Q: What does r²SCAN+rVV10 give for C₂₂H₄₂N₄NiO₆ (P-1, No. 2)?
A: The electron DOS mass mde is 7.8 m_0, the Nc at room temperature is 5.5e+20 cm⁻³, the energy separation to the next conduction band of the same spin is 0.51 eV, the opposite-spin CB edge relative to the overall CB minimum is 1.07 eV, the mh* is 27 m_0 and the hole density-of-states effective mass is 7.9 m_0.

Q: What does r²SCAN+rVV10 give for PbAs2Se4 (R-3m)?
A: The electron DOS mass mde is 0.22 m_0, the Nc at room temperature is 2.5e+18 cm⁻³, the energy distance from the lowest conduction band to the next is 0.69 eV, the mh* is 0.60 m_0, the hole density-of-states effective mass is 1.2 m_0 and the valence band effective density of states Nv at room temperature is 3.3e+19 cm⁻³.

Q: What does r²SCAN give for AgCe₃GeS₇ (P6₃, No. 173)?
A: The electron DOS mass mde is 13 m_0, the Nc at room temperature is 1.1e+21 cm⁻³, the energy separation to the next conduction band of the same spin is 0.00 eV, the opposite-spin CB edge relative to the overall CB minimum is 0.36 eV, the hole density-of-states effective mass is 27 m_0 and the valence band effective density of states Nv at room temperature is 3.6e+21 cm⁻³.

Q: What does r²SCAN+rVV10 give for Cs2OsBr2F4 (Fmmm)?
A: The electron DOS mass mde is 12 m_0, the Nc at room temperature is 1e+21 cm⁻³, the energy separation to the next conduction band of the same spin is 0.36 eV, the mh* is 3.7 m_0, the hole density-of-states effective mass is 4.4 m_0 and the valence band effective density of states Nv at room temperature is 2.3e+20 cm⁻³.